First-principles data

Formula; Method; Shortest bond from adsorbate O to surface Si [Å]; Shortest bond from adsorbate Si to surface Co [Å]; Shortest bond from adsorbate Si to surface Si [Å]; O-Si bond length within the adsorbate [Å]
OSiO adspecies on the Si termination of CoSi2(111); rev-vdW-DF2; 1.73; 2.24; 2.40; 1.66